Computed values

crystal & case & theory & remark & reflected Ar kinetic energy [eV] & fraction of incident energy retained by the reflected Ar [%] & outgoing angle of the reflected argon atom with respect to the surface normal [degrees] & θ$_{scat}$ of reflected Ar (measured from the incident direction) [degrees] \\
\hline
bare Si(100), with buckled dimers (p(2×2)) & one impact of a neutral 75 eV Ar atom, incident along the normal, aimed at a point 0.1 Å from the highest Si atom, on a line that passes 0.10 Å from Si at the top and 1.82 Å from Si 1.4 Å below the top, slab at 0 K & r2SCAN molecular dynamics & not checked against measurements; one trajectory, not a mean & 1.14 & 1.5 & 23 & 157 \\
(0001) plane of graphite & one impact of a neutral 42 eV Ar atom, incident along the normal, aimed at a point 0.1 Å from the highest C atom, on a line that passes 0.10 Å from C at the top and 1.36 Å from C at the top, slab at 0 K & r2SCAN molecular dynamics & not checked against measurements; one trajectory, not a mean & 9.05 & 21.5 & 1 & 179 \\
bare monoclinic HfO2(-111) & one impact of a neutral 25 eV Ar atom, incident along the normal, on a line that passes 0.80 Å from O 1.2 Å below the top and 1.59 Å from Hf 1.2 Å below the top, slab at 0 K & r2SCAN molecular dynamics & not checked against measurements; one trajectory, not a mean & 3.43 & 13.7 & 23 & 157 \\